With RPBE at r2SCAN's lattice, we obtain for an interstitial oxygen atom adjacent to an interstitial oxygen atom (O_i–O_i) in silicon (Si) (charge 0, Cs symmetry, local vibrational mode: the 2nd highest of 4, an asymmetric Si-O-Si stretch) a harmonic frequency calculated in the 64-atom host supercell with one k-point of 937 1/cm.